DFT results

Calculations on a surface O atom (bonded to O and 3 Hf; 2.5 Å below the adsorbate-free surface's top heavy atom; one of 2 alike) beside reacted XeF2 (split into Xe (with no bond to the surface) and 2 × F (on Hf)) on hydroxylated monoclinic HfO2(-111), with 2.3 terminal OH, 2.3 bridging OH and 2.3 H2O per nm² (coverage 0.76 per nm²) with r2SCAN ΔSCF on r2SCAN+rVV10 geometries (remark: its lab check passed, but had no case like this; other products may be lower; less sure, as electrons probably drifted into a level that the hole pulls down) yield a core-level O 1s binding energy (from the vacuum level of the adsorbate-free surface, calibrated to one measured line) of 537.13 eV, a core-level O 1s binding-energy shift (relative to the substrate's own line) of 2.39 eV and a final-state (screening) part of the O 1s shift (relative to the substrate's own line) of 0.06 eV. Calculations on a surface O atom (bonded to Si, and to Al of the adsorbate; 0.4 Å below the adsorbate-free surface's top heavy atom) beside the adsorbed product of the step O-AlEt2* → O-AlHEt* + CH2=CH2 (earlier: AlEt3 monomer binds at O-H and loses Et as C2H6) on α-cristobalite SiO$_{2}$(101) surface with 4.9 single silanol groups per nm² (coverage 0.61 × 10¹⁴ cm⁻²) with PBEsol ΔSCF on r2SCAN+rVV10 geometries (remark: its lab check passed, but had no case like this; the product may have lower forms) yield a core-level O 1s binding energy (from the vacuum level of the adsorbate-free surface, calibrated to one measured line) of 536.67 eV and a core-level O 1s binding-energy shift (relative to the substrate's own line) of -1.27 eV. With HSE06 ΔSCF on r2SCAN+rVV10 geometries, we obtain for a surface O atom (bonded to 2 H and Ta; donating an H bond to O; 2.0 Å below the adsorbate-free surface's top heavy atom) beside reacted SiH2Cl2 (split into ClH2Si (on O) and Cl (on Ta)) on amorphous Ta$_{2}$O$_{5}$ with 4.7 OH groups/nm² (coverage 0.79 × 10¹⁴ cm⁻²) (remark: its lab check passed, but had no case like this; one small patch, and a learned potential made the glass; the surface is metastable, as it has a lower form; other products may be lower) a core-level O 1s binding energy (from the vacuum level of the adsorbate-free surface, calibrated to one measured line) of 539.17 eV and a core-level O 1s binding-energy shift (relative to the substrate's own line) of 3.86 eV. Calculations on a surface O atom (bonded to 2 Zr, and to Hf of the adsorbate; 0.7 Å below the adsorbate-free surface's top heavy atom; one of 2 alike) beside the adsorbed product of the step O-Hf(NMe2)3* + H2O → O-Hf(NMe2)2(OH)* + HNMe2 (earlier: Hf(NMe2)4 binds at O-H and loses NMe2 as HNMe2) on hydroxylated monoclinic ZrO$_{2}$(001) surface (7.5 bridging OH/nm²) (coverage 0.93 × 10¹⁴ cm⁻²) with HSE06 ΔSCF on r2SCAN+rVV10 geometries (remark: its lab check passed, but had no case like this; the product may have lower forms) yield a core-level O 1s binding energy (from the vacuum level of the adsorbate-free surface, calibrated to one measured line) of 534.67 eV and a core-level O 1s binding-energy shift (relative to the substrate's own line) of -0.38 eV.